DFT results

HfTaGaC [P-3m1]; MS1 (remark: doubtful: it includes the strain energy of another functional's geometry); formation energy per atom -0.64 eV per atom
SrCa₃Te₂S₂ [Cmmm, orthorhombic]; r2SCAN; density ρ 3.749 g/cm^3; nearest-neighbor distance averaged over all atoms 3.048 Å; a-axis length 8.666 Å; lattice parameter b 12.44 Å; cell parameter along the c axis 4.334 Å; average bond length from S to its 6 closest atoms 3.079 Å
Rb₃CuI₂ [Immm, orthorhombic], +0.5% isotropic strain within the (001) plane; MACE-MPA-0 (machine-learned potential); energy relative to the unstrained structure 0.117 meV/atom; average in-plane stress (tensile positive) 0.074 GPa
CdZnSSe [P3m1], -2.4% biaxial strain in the (0001) plane, other dimensions held; PBEsol; lowest Γ-point phonon frequency excluding acoustic modes (imaginary reported as negative) 23.74 cm⁻¹
Ru₂PtAl₃ [Cmmm, orthorhombic], 1.5 GPa; HSE06; electronic density of states near the Fermi level (within about 0.2 eV) 0.153 states/eV per atom
Rb2Li2CaZnSe4 [C222]; MACE-MPA-0+D3(BJ) (machine-learned potential) (remark: without LO-TO splitting); highest Γ-point phonon frequency 381 cm⁻¹
Mg₅Se₂Te₃ [I4̄m2, tetragonal]; PBEsol; atomic volume 30.3 Å³ per atom
AsS₂ [C2/m, monoclinic], at the lattice parameters of SbS₂; rVV10; calculated minimum direct energy gap 1.186 eV
Cd₄S₂SeTe [P4mm, tetragonal]; LAK; calculated band gap 0.00 eV
In₃AlP₂As₂ [Amm2, orthorhombic], uniaxial ε_[001] = +1.5%, ε_⊥ = 0; DD-r2SCANH; calculated minimum direct energy gap 1.362 eV
CdAl₄P₄Te [R3m, rhombohedral], uniaxial ε_[112̄0] = +2%, ε_⊥ = 0; revTPSS; calculated band gap 0.21 eV
GeGaSbS [P3m1, trigonal]; HSE06+D3(BJ); calculated band gap 0.74 eV